First-principles data

Crystal; Symmetry; Method; Result
SnCuSr; P6_3/mmc; DFT (PBEsol); density of states within about 0.2 eV of the Fermi level 0.907 states/eV per atom
Pt3CrY2Si4; P-4m2; vdW-DF-C09; "density of states within about 0.2 eV of the Fermi level 0.394 states/eV per atom; spin polarisation near the Fermi level -0.66 %; largest spin moment on one atom 2.458 μB"